Calculated properties

Formula & Case & Functional & Remark & ¹¹⁵In quadrupolar coupling constant C_Q [MHz] & η_Q \\
\hline
amorphous InGaZnO4 quenched at 270 K/ps & In atom (bonded to 5 O; 3.04 Å from the defect) at an O vacancy (charge 0; the missing O was bonded to 1 In, 1 Ga and 1 Zn; nearest metals Ga at 1.6 Å, In at 2.4 Å, Zn at 2.5 Å, Zn at 2.8 Å and In at 3.0 Å) & r²SCAN & such values missed their lab check, which had only other elements; a learned potential made the glass; it may ionize in a larger cell & -193 & 0.78 \\